Computed values

gaseous Co(C2Me2)(CO)2(NO), name: (2-butyne)dicarbonyl(nitrosyl)cobalt; G0W0@ωB97X-D3(BJ)//ωB97X-D3(BJ) (remark: not checked against measurements; spin-contaminated); binding energy of the occupied level numbered 31 from the HOMO, degenerate sets counted once: 22.5 eV; binding energy of the occupied level numbered 32 from the HOMO, degenerate sets counted once: 24.3 eV; binding energy of the occupied level numbered 33 from the HOMO, degenerate sets counted once: 25.5 eV; binding energy of the occupied level numbered 34 from the HOMO, degenerate sets counted once: 34.7 eV; binding energy of the occupied level numbered 35 from the HOMO, degenerate sets counted once: 35.4 eV